Calculated properties

| Compound | Space group | Theory | Result |
|---|---|---|---|
| Cs2RbInF6 | Fm-3m | DFT (r2SCAN) | average atomic basin volume of cesium from Bader analysis 37.3 Å^3; average atomic basin volume of rubidium from Bader analysis 23.6 Å^3; average atomic basin volume of indium from Bader analysis 10.9 Å^3; average atomic basin volume of fluorine from Bader analysis 17.1 Å^3 |
| ZnGa4Sn | P6/mmm | DFT (r2SCAN) | interband ε_2 at 0.5 eV 242; interband ε_2 at 0.75 eV 182; interband ε_2 at 1 eV 103; interband ε_2 at 1.25 eV 60; interband ε_2 at 1.5 eV 42; interband ε_2 at 2 eV 17 |